First-principles data

At the GGA-PBEsol level, Hf6GaSi (P-6m2) shows a volume of 19 Å^3/atom.